Ti3SnN (Cmcm), (130) surface
functional: DFT-r2SCAN
surface energy: 1.6 J/m²

ordered InSb₀.₁₂₅As₀.₈₇₅ (F-43m), temperature: 300, grain: 2
functional: Boltzmann equation in r2SCAN
mean width of the phonons, as a share of their frequency, at 300 K by the Boltzmann equation in r2SCAN: 1.10 %

Zr₄Cu₃ (I4/mmm), (105) face
functional: DFT-r2SCAN
surface energy: 1.8 J/m²

HfIn (R-3m), (01-12) face
functional: DFT-r2SCAN
surface energy: 0.9 J/m²

Mg₂Cd₂TeSe₃ (C2)
functional: r2SCAN+rVV10
bulk modulus: 49 GPa

Pd4Cu3 (C2/m), (111) surface
functional: DFT-r2SCAN
work function: 4.9 eV

BiNiSe (P2₁3), (201) face, spin polarization neglected
functional: r2SCAN+rVV10
surface energy: 0.8 J/m²

V6Mo5Fe (Immm), (100) surface
functional: DFT-r2SCAN
work function: 4.6 eV

TaSb₃O₇ (P1)
functional: r2SCAN+rVV10
theoretical least direct gap: 2.73 eV

HfZr₂C₃ (P-3m1)
functional: the bands' velocities (r2SCAN, with PBEsol's spin-orbit correction)
plasma energy in r2SCAN, with any correction for spin-orbit coupling: 3.24 eV

delta-AlO(OH) (Pmn2₁)
functional: DFT-r2SCAN
electronic permittivity by r2SCAN: 3.01

monoclinic ZnAs₂
functional: DFT-HSE06
lattice thermal conductivity in its best direction at 300 K by the Boltzmann equation in HSE06: 11.99 W/(m K)
rise in the lattice thermal conductivity in HSE06 at 300 K with one isotope of each element: 1.0 %

ordered PdSe₀.₅S₀.₅ (P-4m2)
functional: r2SCAN+rVV10
theoretical band gap: 0.0 eV

Li₅Mn₆O₁₂ (P1)
functional: r2SCAN+U
density: 4.20 g/cm³
energy above competing phases: 38 meV/atom

Sb16Se3 (R-3m)
functional: r2SCAN+rVV10
volume: 30 Å³ per atom

YPS (Pnma)
functional: DFT-r2SCAN
shear modulus: 56 GPa
Young's modulus: 137 GPa

SrAg2GeTe4 (I222)
functional: r2SCAN+rVV10
volume: 30 Å³ per atom

Au₂ZnGa₂ (P6₃/mmc)
functional: DFT-r2SCAN
volume: 19 Å³ per atom

Ni₄Be₃Si (R-3m), (01-15) face, spin polarization neglected
functional: DFT-r2SCAN
surface energy: 2.3 J/m²

ullmannite-type PdSbSe
functional: optB86b-vdW
density: 7.85 g/cm³
energy above competing phases: -69 meV/atom
states at Fermi level: 0.43 per eV per atom
experimental value: density 8.09 g/cm³ (milotaite, calculated from X-ray cell)

Gd₂Ni₂O₅ (Cc)
functional: r2SCAN+U
formation energy: -2.5 eV per atom

double perovskite Ba₂SmSbO₆, (111) face
functional: r2SCAN+rVV10
surface energy: 1.7 J/m²

Mg2Ag6Sb (P42/mnm)
functional: Meep, on r2SCAN
wire-grid extinction ratio at 365 nm: 23.0 dB
wire-grid transmittance at 365 nm: 69 %

monoclinic Cu₂GeS₃, (110) face
functional: DFT-r2SCAN
surface energy: 0.4 J/m²